DFT results

4H-carborundum, H at an interstitial site neighboring a P atom occupying a C lattice site, 4H polytype, charge +1, spin 1/2, on the hexagonal site of C, about Cs symmetry, nucleus: C with 4 Si at 1.86 to 1.90 Å, 4.8 Å from the atom with the most spin by r2SCAN on HSE06 geometries (remark: this charge is never the stable one; in a test radical the isotropic part was over 25% off the all-electron value) -> isotropic HFCC for ¹³C 15.7 MHz, dipolar ¹³C hyperfine coupling constant T (A∥ = a_iso + 2T) 2.89 MHz
diamond (carbon), nitrogen–vacancy centre, charge -2, spin 1/2, about Cs symmetry, nucleus: C with 4 C at 1.51 to 1.56 Å, 1.51 Å from the atom with the most spin, mean of 2 alike by r2SCAN on HSE06 geometries (remark: in a test radical the isotropic part was over 25% off the all-electron value) -> isotropic HFCC for ¹³C -9.45 MHz, dipolar ¹³C hyperfine coupling constant T (A∥ = a_iso + 2T) 1.76 MHz